Calculations on Ta4GaTe3SeS4 (R3m) with r²SCAN+SOC yield a density of states within about 0.4 eV of the Fermi energy of 0.427 states/eV per atom.